Ge₆SiC₃ (Cm, No. 8) by PET-OMat-S (machine-learned potential) => shear modulus (Hill average) 75.59 GPa, Young's modulus (Hill average) 185.3 GPa, highest zone-centre vibration of the computed cell 703.0 cm⁻¹, energy of mixing from Ge3Si2 and Ge3C2 in the Cm structure -20.98 meV/atom
D03 Fe₃Ni by MEAM (force field) => shear modulus (Hill average) 66.15 GPa, Young's modulus (Hill average) 176.0 GPa, Poisson's ratio (Hill average) 0.330, longitudinal speed of sound in a polycrystal 5.694 km/s, transverse speed of sound in a polycrystal 2.866 km/s, elastic Debye temperature 421.9 K